Simulation summary

[DFT-PBE] GeCrTe3, two-dimensional structure, biaxially strained in plane by +4%: average distance from each atom to its closest neighbor = 2.648 angstrom, thickness excluding van der Waals radii = 3.306 angstrom, minimum first-shell distance around Cr = 2.813 angstrom, largest Cr–ligand distance in the first coordination shell = 2.813 angstrom
[optB88-vdW] SiGe [No. 15]: computed band gap = 0.6 eV; vs expt.: Si0.5Ge0.5 (alloy, amorphous): optical gap = 1.43 eV (film, hydrogenated a-Si,Ge:H, about 50 at.% Ge, magnetron sputtered, Tauc plot)
[DFT-PBE] KAlF4 [No. 119] (remark: without LO-TO splitting): highest-frequency Γ mode without LO–TO splitting = 759 1/cm
[PET-OMAD-S (machine-learned potential)] BiSbSe3, sheet: average two-dimensional elastic modulus E_2D = 46.66 N/m